1. HfMnRhNi (space group F-43m): DFT (r2SCAN) (remark: doubtful: the cell is unstable against strain in DFT) second-order elastic constant C11 161.7 GPa, second-order elastic constant C12 169.2 GPa, second-order elastic constant C44 77.03 GPa
2. Ba2SrLu4O9 (space group No. 155), under 10 GPa: PET-OMat-S (machine-learned potential) volume 14.9 Å³/atom